h-boron nitride (space group No. 194), boron-silicon pair (B<sub>N</sub>–Si<sub>B</sub>), at the measured lattice, charge 0, spin 1/2, about Cs symmetry, nucleus: N with 3 B at 1.43 to 1.46 Å, 2.54 Å from the atom with the most spin, mean of 2 alike by DFT-HSE06 (remark: the sign means little, as η is near 1) → ¹⁴N NQCC 0.56 MHz, η 0.98
aluminium nitride (AlN), carbon-silicon pair (C<sub>N</sub>–Si<sub>Al</sub>), charge +1, spin 1/2, about Cs symmetry, nucleus: N with 4 Al at 1.88 to 1.91 Å, 3.02 Å from the atom with the most spin, mean of 2 alike by r2SCAN on HSE06 geometries → ¹⁴N NQCC 0.30 MHz, net unpaired spin inside the atomic Voronoi polyhedron 0.054 electrons
wurtzite GaN (space group P63mc), interstitial Au, charge +2, spin 1/2, about Cs symmetry, nucleus: N with 4 Ga at 1.92 to 1.95 Å, 2.91 Å from the atom with the most spin, mean of 2 alike by PBEsol on HSE06 geometries (remark: the sign means little, as η is near 1) → ¹⁴N NQCC 0.44 MHz